First-principles data

an In3Pt12Ti(110) slab in Im-3m, cubic was studied in DFT (r2SCAN), where its surface energy equals 1.8 J/m².